1. PbMg2Si in P63/mmc, no. 194: revPBE (remark: without LO-TO splitting) top zone-centre optical mode 219 cm^-1
2. NaSb in P4/mmm, no. 123, +1% equibiaxial strain in (001): PET-OMat-S (machine-learned potential) (remark: without LO-TO splitting) top zone-centre optical mode 169 cm^-1